DFT results

crystal, symmetry, case, theory, remark, result
VRhSn, #216, -, HSE, -, lowest zone-center optical phonon frequency (negative if imaginary) 205.2 cm-1
InMoO4F, C2/m, -3% uniaxial strain along [001], r²SCAN, doubtful: two programs disagree under PBEsol, length of lattice vector c 8.092 angstrom
LiSr2AgAs2, #187, -, GGA-PBEsol, -, calculated minimum direct band gap 0.265 eV
BaGa2, Fd-3m, -, GGA-PBEsol, -, bulk resistivity at room temperature 41.1 μΩ-cm
MnNi2, C2/m, -, SevenNet-0 (machine-learned potential), not the ground state, bulk modulus K 151 GPa
TiRh2, Cmmm, -0.5% biaxial strain in the (001) plane, PET-OMAD-S (machine-learned potential), -, energy difference ΔE with respect to the unstrained lattice 0.671 meV per atom; direction-averaged in-plane stress σip (positive for tension) -1.573 GPa
LaPtSb, #216, -, PET-OMat-S (machine-learned potential), -, bulk modulus K 86 GPa
Co4AgRuAl4, P2/m, -, HSEsol, -, calculated Eg 0.00 eV
CaPd2AsP3, Imm2, +2.4% biaxial strain in the (001) plane, HSE12, -, energy difference ΔE with respect to the unstrained lattice 12.69 meV per atom; direction-averaged in-plane stress σip (positive for tension) 4.090 GPa
Mg4ZnSSe4, #160, -, r²SCAN, -, lowest zone-center optical phonon frequency (negative if imaginary) 35.12 cm-1
V3PtGeSi3, #99, -, r²SCAN, -, mass density 7.820 g/cm3; average nearest-neighbor distance 2.531 angstrom; lattice parameter a 3.146 angstrom; length of lattice vector c 10.83 angstrom; avg. NN distance at the V site (14 neighbors) 2.754 angstrom
ScCo2Al, #225, lattice fixed to that of ScCo2Sn, HSE03, -, calculated Eg 0.00 eV
Ta5Cu, #65, -, PET-MAD-S 1.6 (machine-learned potential), -, bulk modulus K 161 GPa
CuGaI4, #82, -, GGA-PBEsol, doubtful, average κL at 300 K 0.456 W m⁻¹ K⁻¹; κL along the c axis at 300 K 0.644 W m⁻¹ K⁻¹; lattice thermal conductivity (κxx + κyy + κzz)/3 at 300 K with one isotope per element 0.456 W m⁻¹ K⁻¹
K2GeSeTe, #11, -, r²SCAN, -, low-frequency dielectric constant 10.9
Rb2Ba2BiSb, #115, lattice fixed to that of K2Ba2BiSb, r²SCAN, without LO-TO splitting, maximum zone-center phonon frequency (no LO-TO splitting) 117 cm-1